Calculated properties

Formula; Symmetry; Case; Theory; Remark; Result
Nb6FeRh; Pm-3; Ru substituting for Rh, 1 in 4; HSE06 hybrid DFT; doubtful: the average over energy may be far from the value at the Fermi level itself, and can even change the other way; density of states within about 0.4 eV of the Fermi level 0.500 states/eV per atom
iron aluminum gallium boride Fe₆Al₂GaB₆; C2/m; -; MACE-MPA-0 (machine-learned potential); -; volume 8.8 Å³/atom
SiGe; Pnnm; arsenic-for-germanium substitution (AsGe), 1 of 16 replaced; r2SCAN meta-GGA; -; "lattice constant a 5.543 Å; lattice constant b 7.838 Å; lattice constant c 3.917 Å; mean distance from the doped site to its 4 nearest neighbours 2.451 Å; change in volume per atom -0.191 %"
Rh-Sn compound Rh₈Sn; I4/mmm; (110)-oriented surface, slab thickness = 11.5 Å; HSE06 hybrid DFT; -; work function 4.95 eV
AcHBrI; R3m; selenium-for-bromine substitution (SeBr), 1 of 7 replaced; DD-r2SCANH; -; "theoretical widest gap near the Fermi level 3.409 eV; net spin moment of the cell 1 μB; largest spin moment on one atom 0.486 μB"
Fe-Co-Ni compound Fe₂CoNi₃; Cmmm; neutral carbon interstitial defect (Cᵢ), calculated in a cell of 36 atoms; DFT (PBEsol); -; "density of states within about 0.4 eV of the Fermi level 0.861 states/eV per atom; spin polarisation near the Fermi level -47.90 %; net spin moment of the cell 50.76 μB; largest spin moment on one atom 2.726 μB"
strontium gallium aluminum selenide SrGaAlSe₄; P4/nbm; (101)-oriented surface, slab thickness = 12.0 Å; DFT (PBEsol); -; electron affinity 3.92 eV
Y-Rh-Au compound Y₅RhAu₄; P4/mmm; (110)-oriented surface, slab thickness = 10.0 Å; HSE06 hybrid DFT; doubtful; density of states within about 0.2 eV of the Fermi level 0.597 states/eV per atom
Nb-V-Ru compound NbVRu₂; P4/mmm; (110)-oriented surface, slab thickness = 6.2 Å; MS-B86bl; doubtful: it includes the strain energy of another functional's geometry; surface energy 2.80 J/m2
Ir-Rh-Co-Cu compound IrRhCoCu; P3m1; (112̄0)-oriented surface, slab thickness = 7.9 Å; DFT (PBEsol); -; net magnetic moment 0.63 μB/atom
Ag2HgGeSe2Te2; Fmm2; (110) surface, 6.1 Å film; HSE06 hybrid DFT; doubtful: the cells may differ in a second way, such as a distortion that only some of them made, so their differences needn't come from the stated change; theoretical smallest direct gap 1.745 eV
strontium vanadium oxide SrV₂O₅; Pmmn; chromium-for-vanadium substitution (Cr_V), 1 of 8 replaced; r2SCAN meta-GGA; -; "lattice constant a 3.737 Å; lattice constant b 11.10 Å; lattice constant c 5.099 Å; mean distance from the doped site to its nearest neighbour 1.682 Å; change in volume per atom -0.514 %"
cesium manganese zinc fluoride Cs₂MnZnF₆; Fm3̄m; indium-for-zinc substitution (InZn), 1 of 4 replaced; PBEsol+DMFT; -; "largest lasting moment of a d shell in the paramagnet 4.925 μB; largest instantaneous moment of a d shell 4.932 μB"
HfSeTe; Pm; sheet, 1 layer; r2SCAN+D3(BJ); -; electron affinity 4.92 eV
Ba-Rh-Ir-Sn compound Ba₂Rh₃IrSn₄; P4̄m2; neutral vacant rhodium site (VRh) (4-fold site), calculated in a cell of 30 atoms; r2SCAN+SOC; -; density of states within about 0.4 eV of the Fermi level 0.582 states/eV per atom
Fe-Co-Ni compound Fe₂Co₃Ni₄; C2/m; -; DFT (PBEsol); -; "lattice constant a 10.55 Å; lattice constant b 3.446 Å; lattice constant c 5.516 Å"